Simulation summary

TaInO2S2 (Cmmm, orthorhombic) / GGA-PBE / formation energy: -1.37 eV per atom
CuAlTi2O6 (R3) / BLYP / formation energy: -2.74 eV per atom
NbSeSBr2 (C2/m, monoclinic), two-dimensional structure, 1 monolayer / r2SCAN+D3(BJ) / formation energy: -1.01 eV per atom
IrTiSi2 (P2_1/m, monoclinic) / GGA-PBE (remark: doubtful: it includes the strain energy of another functional's geometry) / formation energy: -0.59 eV per atom
Ga4Te2SeS (P3m1) / MACE-MPA-0+D3(BJ) (machine-learned potential) / formation energy: -0.46 eV per atom
TaSSe (P21/m) / PBE+D3(BJ) / formation energy: -0.97 eV per atom
MoSnSrO6 (P312, trigonal) / GGA-PBEsol / formation energy: -2.18 eV per atom
GeSiO4 (C2) / GGA-PBEsol / formation energy: -2.28 eV per atom
SnTiHf2S8 (Cm, monoclinic), two-dimensional structure, 1 monolayer / PET-MAD-S 1.6+D3(BJ) (machine-learned potential) / formation energy: -1.40 eV per atom
Sn3Ag2CdSc3 (Amm2, orthorhombic) / SevenNet-0 (machine-learned potential) / formation energy: -0.46 eV per atom
ZrN (zirconium nitride) (P6_3/mmc, hexagonal) / PET-OMAD-S (machine-learned potential) / formation energy: -1.60 eV per atom [measured: ZrN (Fm-3m): formation enthalpy = -365.3 kJ/mol (298.15 K)]
MnP-type molybdenum monoarsenide / GGA-PBEsol / formation energy: -0.27 eV per atom
Mo2WO9 (Cmmm) / GGA-PBE / formation energy: -1.94 eV per atom
PbI2 (lead iodide) (P4_2/mnm, tetragonal) / GGA-PBE (remark: doubtful: it includes the strain energy of another functional's geometry) / formation energy: -0.77 eV per atom [measured: PbI2 (hexagonal, P-3m1): formation enthalpy = -175.3 kJ/mol (298 K)]
InTi (P-6m2, hexagonal) / GGA-PBEsol (remark: doubtful: it includes the strain energy of another functional's geometry) / formation energy: -0.05 eV per atom
In2GaAl2P2As3 (Pm) / PET-OMAD-S (machine-learned potential) / formation energy: -0.32 eV per atom